Computed values

With GGA-PBEsol, we obtain for tetragonal Mg$_6$CdZnO$_8$ [P4/mmm, No. 123] an a-axis length of 4.325 Å, a unit-cell parameter c of 8.581 Å, a D$_{calc}$ of 4.673 g cm⁻³, an average nearest-neighbor distance of 2.103 Å, a shortest O–neighbor distance in the first coordination shell of 2.016 Å and a first-shell O bond distance (max.) of 2.275 Å. With LDA (VWN), we obtain for orthorhombic indium bismuthide (InBi) [Pmmn, No. 59] a DOS(E$_F$) of 0.447 states/eV per atom and an average electron speed at the Fermi level of 10.33 10⁵ m/s. Calculations on orthorhombic Sr$_2$PdO$_3$ [Immm, No. 71] (biaxial ε$_∥$ = +1.2%, (001) plane) with GGA-PBE yield a strain energy per atom of 2.605 meV/atom and an average in-plane stress (tensile positive) of 2.374 GPa. With PET-OMAD-S (machine-learned potential), we obtain for tetragonal TeSe [P4/mmm, No. 123] (remark: without LO-TO splitting) a maximum zone-center phonon frequency (no LO-TO splitting) of 137 cm-1. Calculations on Cs2AuMnCl6 [P-3m1] (at 6 GPa) with GGA-PBEsol yield a density of states within about 0.2 eV of the Fermi energy of 0.356 states/eV per atom, a spin polarisation near the Fermi level of 66.36 % and a maximum atom-resolved spin moment of 4.084 μ_B. With SevenNet-0+D3(BJ) (machine-learned potential), we obtain for rhombohedral cadmium(II) iodide (CdI$_2$) [R$\bar{3}$m, No. 166] a shear modulus (VRH average) of 7.27 GPa, a polycrystalline Young's modulus (Hill) of 19.24 GPa, a C11 of 37.27 GPa, a C12 of 16.67 GPa, a C13 of 9.59 GPa and a C33 of 23.33 GPa. As measured, CdI2 (CdI2 type, P-3m1) has a shear modulus of 8.51 GPa (298 K, Hill average from single-crystal constants, Brillouin scattering). With GGA-PBE, we obtain for rhombohedral Cu$_3$TeS$_3$Cl [R3m, No. 160] (biaxial ε$_∥$ = +1%, (11$\bar{2}$0) plane) a strain energy per atom of 1.226 meV/atom and an average in-plane stress (tensile positive) of 0.944 GPa. Calculations on PbSi2CGe2 [Cm] with GGA-PBE yield a formation energy of 0.33 eV/atom. With GGA-PBEsol, we obtain for Ag5Cl4Br [I4/mmm] a lowest q = 0 optical phonon frequency ν$_{opt}$ (minus sign if imaginary) of 18.29 cm-1 and an average ε$_∞$ of 5.721. With PBE+D3(BJ), we obtain for HfPt3S8 [C2/m] a harmonic average of the effective mass of holes over crystal directions of 0.961 m0, a shear modulus (VRH average) of 25.31 GPa, a polycrystalline Young's modulus (Hill) of 63.46 GPa and a Poisson's ratio (Hill) of 0.254. With PET-OMAD-S (machine-learned potential), we obtain for spinel cadmium aluminum selenide a lowest q = 0 optical phonon frequency ν$_{opt}$ (minus sign if imaginary) of 70.27 cm-1. Calculations on Mg2CdZnO4 [P4/mmm] (-1.5% biaxial strain in the (100) plane, other dimensions held) with MACE-MPA-0 (machine-learned potential) (remark: without LO-TO splitting) yield a maximum zone-center phonon frequency (no LO-TO splitting) of 576 cm-1. Calculations on tetragonal cadmium ferrite (CdFe$_2$O$_4$) [I4$_1$/amd, No. 141] (biaxial ε$_∥$ = -1%, (001) plane) with GGA-PBE yield a maximum atom-resolved spin moment of 3.708 μ_B. Calculations on orthorhombic Fe$_2$Co$_2$PdNi$_3$ [Pmm2, No. 25] (strained +1.5% in shear between [100] and [010]) with GGA-PBEsol yield an average nearest-neighbor distance of 2.461 Å, a shortest Fe–neighbor distance in the first coordination shell of 2.436 Å and a first-shell Fe bond distance (max.) of 2.578 Å. With BLYP, we obtain for orthorhombic Zr$_2$VRu$_3$Si$_3$ [Amm2, No. 38] (biaxial ε$_∥$ = -1%, (001) plane) a magnetization M of 0.11 μB per atom. With LDA, we obtain for orthorhombic Sn$_2$GeSiO$_8$ [Cmm2, No. 35] a calculated E$_{gap}$ of 1.70 eV.